First-principles data

DD-r²SCANH gives Ca1 Cu2 S4 Si1 (I-42m, No. 121) a theoretical minimum direct band gap of 3.469 eV.